Simulation summary

Task: estimate the r2SCAN+rVV10 result for Ag2MnHfSe4 in Pm.
Answer: magnetic moment 0.00 μB/atom